DFT results

Q: What does PW91 give for a (100)-oriented surface of ordered PtGe0.5Si0.5 in Pmn2_1 (9.1 Å thick film)?
A: The E_vac − EF is 4.84 eV.